DFT results

MACE-MPA-0 (machine-learned potential) run on YLuSi2O7 in C2, +2.25% uniaxial strain along [010] finished: ΔE vs. the undeformed cell = 2.445 meV per atom, uniaxial tensile stress (negative in compression) = 2.707 GPa